| compound | space group | system | method | remark | result |
|---|---|---|---|---|---|
| neutral Ta–O bond hydrolysis in TaO(OH)<sub>2</sub>–OTaO(OH)<sub>2</sub> (Ta<sub>2</sub>O<sub>5</sub> cluster model) in water | - | 2 extra explicit H2O, pure water, hydrolysis reaction | ωB97M-V/SMD//B3LYP-D4 | this method missed its lab check; rough, as its top isn't a saddle; the metal has fewer neighbors than in many solids, so may react far more easily than its film; the metal may hold too few waters; ωB97M-V's barriers on metals are below measured ones; forms with a further bridge, which can be much lower, were left out | Gibbs energy barrier at 25 °C (largest rise from the reactants or any minimum reached first) 53.8 kJ/mol; log10 of the Eyring rate per bond in s⁻¹ (25 °C, in pure water) 3.4 |
| reaction Ru(tmm)(CO)3* → Ru(CO)3* + tmm* on Ru(10-15) precovered with 8.9 NH per nm² | - | 1.69 nm² cell, tmm: trimethylenemethane | harmonic transition-state theory on RPBE//rev-vdW-DF2 | no saddle, as the path falls straight to the products; may be too fast, as any rise to the separated fragments isn't counted; the reactant is unbound in this method, so this means little | log10 of the forward rate constant in s⁻¹ (200 °C) 12.2; log10 of the forward rate constant in s⁻¹ (300 °C) 12.4; log10 of the forward rate constant in s⁻¹ (400 °C) 12.4 |
| wurtzite gallium nitride | P6<sub>3</sub>mc, hexagonal | Ga-site Ca adjacent to Ga-site Mg, charge -1, spin 1/2, about Cs symmetry, nucleus: Ga with 4 N at 1.90 to 1.97 Å, 3.43 Å from the atom with the most spin, mean of 2 alike | r²SCAN on HSE06 geometries | - | quadrupole coupling eQVzz/h of ⁶⁹Ga -12.3 MHz; net spin on the atom (in its Voronoi cell) -0.002 electrons |
| V_O in a-Ga-Zn-O (Ga:Zn = 1:1) | - | site-averaged value | r²SCAN + transition-state theory | a learned potential made the glass; not checked against measurements | log10 of the lowest-barrier hop's rate per second (charge +2, the vacancy moves, at 100 °C) 2.4 |
| rutile TiO2 | P42/mnm | Au on Ti's site, net spin 1 μB at charge -2 and 0 μB at charge -3, in a metastable form at charge -2 | DD-r²SCAN | depends on the cell's size; a lower state was found | transition level above valence band (-2/-3) 2.56 eV; transition level below conduction band (-2/-3) 0.91 eV |
| ferroelectric orthorhombic hafnia | - | O-site C adjacent to Hf-site Zr, S = 1/2 center of charge -1 and roughly C1 symmetry, on the O site coordinated by 4 Hf at 2.18 Å on average | PBEsol on HSE06 geometries | this charge is never the stable one; the electron may be partly the host's own | net spin on all the C atoms 0.61 electrons; net spin on all the Hf atoms 0.07 electrons; net spin on all the O atoms 0.25 electrons; net spin on all the Zr atoms 0.07 electrons |
| polar Pca2₁ phase of ZrO<sub>2</sub> with 6.25 cat.% Ga and compensating vacancies on 1.56% of O sites | - | (111)-oriented film at +1% epitaxial strain, biaxial, one Zr<sub>30</sub>Ga<sub>2</sub>O<sub>63</sub> special quasirandom structure, uniform switching in which polar layers become spacers and vice versa | HSE06 on r²SCAN+rVV10 geometries | not checked against measurements | switching barrier 27.2 meV per formula unit |
| reaction NiCp(NO)* → Ni(Cp)* + NO* on Si-terminated NiSi2(111) precovered with 15.6 Si per nm² | - | periodic surface cell of 1.15 square nanometres | optB88-vdW//rev-vdW-DF2 | this method puts whole depositions too far uphill; the surface itself rearranges | reaction energy (each species adsorbed separately) 0.01 eV |
| polar orthorhombic (Pca21) Hf0.5Zr0.5O2 with Sr on 6.25% of the cation sites and compensating vacancies on 3.12% of the O sites | - | (001) film at +2% biaxial strain, one quasi-random Hf15Zr15Sr2O62 cell | r²SCAN+rVV10 | - | effective coordination number of Sr 6.3; mean bond length of Sr 2.472 Å; effective coordination number of Hf 6.5; mean bond length of Hf 2.136 Å; effective coordination number of Zr 6.3; mean bond length of Zr 2.146 Å |
| baddeleyite (zirconium dioxide) | - | Zr-site Cu, spin state with total moment 1 μB for defect charge -2 and 0 μB for defect charge -3 | HSE | - | mass-weighted displacement ΔQ between the charge states (-2/-3) 2.38 amu^½ Å; largest displacement of an atom between the charge states (-2/-3) 0.29 Å |
| amorphous In-Ga-Zn oxide (In:Ga:Zn = 4:1:1) | - | O atom (bonded to 4 In; 3.16 Å from the defect) at an O vacancy (charge +2; the missing O was bonded to 3 In; nearest metals In at 2.3 Å, In at 2.4 Å, In at 2.8 Å, In at 3.6 Å and In at 3.6 Å) | LAK on r²SCAN geometries | such values missed their lab check; a learned potential made the glass; includes a lasting rearrangement of the glass | quadrupole coupling C_Q of ¹⁷O 2.13 MHz |
| added Mg atom in a-La<sub>2</sub>Si<sub>2</sub>O<sub>7</sub> | - | lowest-energy site per supercell, averaged over supercells | r²SCAN+rVV10 on r²SCAN geometries | not checked against measurements; a learned potential made the glass; a charge between them is left out, as it didn't stay on the guest | transition level above valence band (+2/0) 3.87 eV |
| C_i near SiO<sub>2</sub>/4H-SiC on the polar (0001) and (0001̄) faces (model 3) | - | interface 2, 4H-SiC C face (000-1) against amorphous SiO<sub>2</sub>, 0.6 Å into the SiO<sub>2</sub>, coordinated by 1 C and 1 O at q = +2, by 1 C, 1 H, 1 O and 1 Si at q = -2 | TASK | one site in one model; one charge is only metastable; includes a wider rearrangement of the stack; the defect moves or rebonds away from this site; the same calculation in HSE06 missed its lab check | transition level above valence band of 4H-SiC (0/-1) 3.35 eV; transition level above valence band of 4H-SiC (0/-2) 3.14 eV |
| solid Ho(C5H4SiMe3)3 (C5H4SiMe3 has SMILES C[Si](C)(C)c1cc[cH-]c1) | - | molecular crystal, space group Pbca, 8 formula units per primitive cell | r²SCAN-D4//rev-vdW-DF2 | the same calculation in rev-vdW-DF2 missed its lab check on differences between like compounds | static sublimation energy (no vibrations) 132.5 kJ/mol; sublimation enthalpy at 298 K (estimated as the static energy minus 2RT) 127.5 kJ/mol; D4 dispersion part of the static sublimation energy 96.7 kJ/mol |
| SiC (silicon carbide) | P6<sub>3</sub>mc, hexagonal | W dopant on the Si sublattice at the C core of the 90° Shockley partial on the basal plane, 4H polytype, Burgers vector 1/3⟨1-100⟩, line along ⟨11-20⟩, glide plane (0001), core structure: glide set, with the single-period reconstruction, one defect per 12.3 Å of line | r²SCAN | this method missed its lab check in Si; the clean core has a lower form, which was corrected for | binding energy to the dislocation (positive if they attract, Fermi level 0.51 eV above the valence band) 1.69 eV; binding energy to the dislocation (positive if they attract, Fermi level 2.07 eV above the valence band) 2.78 eV |
| aqueous conversion of [Ta(C3H2O4)(C3H3O4)(OH)3]⁻ (distorted octahedral, singlet, ligand bound by 3 carboxyl O, protonated at carboxyl O) to [Ta(C3H2O4)2(OH)2]⁻ (octahedral, singlet, ligand bound by 4 carboxyl O) | - | balanced by liquid water; ligand, in any protonation state: malonate | LC-ωPBE-D3(BJ)/SMD//B3LYP-D4 with no outer waters | not checked against measurements | standard Gibbs energy change at 25 °C -19.2 kJ/mol |
| amorphous Ga-Zn oxide (Ga:Zn = 5:1) | - | Zn atom (bonded to 5 O; 3.17 Å from the defect) at an O vacancy holding one H (charge -1; as H on metal; the missing O was bonded to 3 Ga; nearest metals Ga at 1.6 Å, Ga at 2.1 Å, Ga at 2.2 Å, Zn at 3.2 Å and Ga at 3.6 Å) | HSE06 on r²SCAN geometries | such values missed their lab check; a learned potential made the glass; metals trap two of the electrons | quadrupole coupling C_Q of ⁶⁷Zn 27.1 MHz |
| the gas-phase dissociative ionization e⁻ + AsCl2(OtBu) → AsCl(OtBu)⁺ + Cl + 2 e⁻ | - | - | CCSD(T)//ωB97X-D3(BJ) | not checked against measurements | thermochemical threshold energy at 0 K 10.69 eV |
| non-crystalline In–Ga–Zn oxide with [In]:[Ga]:[Zn] = 1:3:2 | - | O atom (bonded to 2 Ga and 1 Zn; 3.46 Å from the defect) at interstitial H (charge +1; as a hydroxyl; nearest metals Ga at 2.5 Å, Ga at 2.5 Å, Ga at 3.3 Å, Zn at 3.4 Å and Ga at 3.5 Å) | r²SCAN | such values missed their lab check; a learned potential made the glass | quadrupole coupling C_Q of ¹⁷O 5.57 MHz; field-gradient asymmetry η 0.07 |
| diamond-cubic germanium | - | substitutional As adjacent to a lattice vacancy, spin state with total moment 1 μB for defect charge -2 and 0 μB for defect charge -3 | DD-r²SCAN + one-dimensional multiphonon theory with HSE06 coupling | less sure for a partly filled level; depends on the cell's size; other routes probably dominate; such values missed their lab check badly, and real capture can be far faster | direct multiphonon capture cross-section at 300 K (electron capture at charge -2) 3.8e-17 cm² |
| bare W(110) | - | band of the Ru-C stretch of C bonded to O, Ru and two W (mixed with the symmetric W-C stretch of C bonded to O, Ru and two W; the higher in wavenumber of 2 such; one mode per cell) at the reacting site after the step Ru(dmbd)(CO)3 → Ru(dmbd)(CO)2* + CO* (dmbd = 2,3-dimethylbutadiene), 1.1 nm² cell | GGA-PBEsol | the product may have lower forms | mean length of the stretching bonds 1.944 Å |
| wurtzite aluminum nitride | P6<sub>3</sub>mc, hexagonal | Al-site B adjacent to Al-site Li, in the q = -2 charge state | r²SCAN | such values missed their lab check, which had only other elements | initial-state Al 2p binding-energy shift from the perfect crystal (one atom 2.5 Å from the defect's centre, the lower in value of 2 sorts there) -1.12 eV; initial-state Al 2p binding-energy shift from the perfect crystal (one atom 2.5 Å from the defect's centre, the higher in value of 2 sorts there) -1.00 eV; initial-state Al 2p binding-energy shift from the perfect crystal (one atom 2.6 Å from the defect's centre, the lower in value of 2 sorts there) -1.14 eV; initial-state Al 2p binding-energy shift from the perfect crystal (one atom 2.6 Å from the defect's centre, the higher in value of 2 sorts there) -0.98 eV; initial-state Al 2p binding-energy shift from the perfect crystal (mean over 2 atoms 3.4 Å from the defect's centre) -1.16 eV; initial-state Al 2p binding-energy shift from the perfect crystal (mean over 3 atoms 4.0 Å from the defect's centre) -0.65 eV |
| β-Si<sub>3</sub>N<sub>4</sub>(0001) covered with NH<sub>2</sub> (6.0 nm⁻²) and NH (6.0 nm⁻²) | - | band of the antisymmetric N-H stretch of NH2 bonded to Hf (one mode per cell) at the reacting site before the step N-Hf(NH2)(NEtMe)2* + NH3 → N-Hf(NH2)2(NEtMe)* + HNEtMe (earlier: Hf(NEtMe)4 binds at N-H and loses NEtMe as HNEtMe, then NH3 replaces the grafted group's NEtMe with NH2, releasing HNEtMe), slab model with a cell area of 1.5 nm² | GGA-PBEsol | - | mean length of the stretching bonds 1.023 Å |
| an extra W atom in amorphous Zr2Al2O7 | - | charge +5, mean over cells' lowest sites | r²SCAN | this method missed its lab check; a learned potential made the glass | distance from W to its nearest atom 1.87 Å |